Simulation summary

The (001) facet of VB₃ [No. 12] (d_slab = 5.5 Å) was studied in PBEsol+DMFT, where its computed band gap E_g equals 0.00 eV.
The (110) surface of Ca2MgAu [P4/mmm] (7.6 Å film) was studied in PBEsol (remark: doubtful), where its mean density of states in a window of roughly ±0.2 eV centred on E_F equals 0.900 states/eV per atom.